According to RPBE//r2SCAN+rVV10, the etch step (*O)3SiF + CF4(g) → (*O)2SiF2 + *OCF3 (CF4 breaking the Si-O back bond) on (101)-oriented SiO2 in the alpha-cristobalite phase with 4.9 surface F atoms per nm² (1.63 nm² surface cell) (remark: r2SCAN+rVV10 missed its lab check on barriers) has an activation barrier (from the adsorbed state) of 3.56 eV, a transition-state energy (relative to the separated reactants) of 3.72 eV, a reverse barrier of 2.24 eV and an overall barrier (largest rise from any state to a later one) of 3.72 eV. At the HSE06-D3(BJ)//r2SCAN+rVV10 with a ωB97M-V cluster correction level, the etch step (*Ge)2(*SiF)SiF + HF(g) → (*Ge)(*SiF)SiF2 + *GeH (HF breaking the Si-Ge back bond; Ge in place of two of the site's Si neighbours) on Si(100)(2×1) with two F atoms per dimer (one on each Si) (1.18 nm² surface cell) (remark: r2SCAN+rVV10 missed its lab check on barriers) shows an activation barrier (from the adsorbed state) of 1.60 eV, a transition-state energy (relative to the separated reactants) of 1.26 eV and a reverse barrier of 1.87 eV. At the r2SCAN+rVV10 level, the reaction O-H* + Hf(NEtMe)4 → O-Hf(NEtMe)3* + HNEtMe (Hf(NEtMe)4 = tetrakis(ethylmethylamido)hafnium) at a full inhibitor layer of aniline (bound by aniline + OH* → C6H6N* + H2O; 4.2 per nm²), less one molecule per cell, on amorphous HfO2 surface with an OH density of 6.7 nm⁻² (1.19 nm² supercell) (remark: not checked against measurements; a surface atom is drawn up, over an unknown barrier; an unconfirmed saddle; crowded by its periodic images; one patch of a glass that a learned potential made) shows an activation barrier (from the adsorbed state) of 1.27 eV. At the r2SCAN+rVV10 level, the reaction H* + Cl* → HCl(g) (recombinative desorption) at the two atoms of one dimer (Si-H and Ge-Cl) on otherwise clean silicon (001)-(2×1) surface (2.36 nm² surface cell) (remark: this method missed its lab check on barriers; no saddle was found) shows an activation barrier of 2.31 eV. At the rev-vdW-DF2//r2SCAN+rVV10 level, the reaction Mo(cht)(CO)2* + H2 → Mo(cht)(CO)(H2)* + CO on amorphous Al2O3 with 7.2 OH per nm², carrying the product of Mo(cht)(CO)3 → Mo(cht)(CO)2* + CO (1.11 nm² supercell) (remark: not checked against measurements; one patch of a glass that a learned potential made; the ligand could probably leave far faster unaided; the slab has a lower form) shows an activation barrier (from the adsorbed state) of 1.90 eV and a transition-state energy (relative to the separated reactants) of 1.77 eV. At the RPBE//r2SCAN+rVV10 level, the reaction N-H* + HfCp(NMe2)3 → N-Hf(C5H5)(NMe2)2* + HNMe2 (first ligand exchange) on β-Si3N4(0001) terminated with 6.0 NH2 and 6.0 NH groups per nm² (1.50 nm² surface cell) (remark: r2SCAN+rVV10 missed its lab check on barriers) shows an activation barrier (from the adsorbed state) of 2.03 eV, a transition-state energy (relative to the separated reactants) of 2.59 eV and a reverse barrier (from the adsorbed products) of 0.14 eV. According to rev-vdW-DF2//r2SCAN+rVV10, the reaction Cl* + H* → HCl(g) (recombinative desorption) with one atom from each of two neighbouring top atoms that aren't dimerised (GeH-Cl and GeH-H) on otherwise H-saturated Ge(001)(2×1) (2.56 nm² surface cell) (remark: r2SCAN+rVV10 missed its lab check on barriers; a lower path may exist) has an activation barrier of 1.69 eV and a reverse barrier (from the adsorbed products) of 1.33 eV.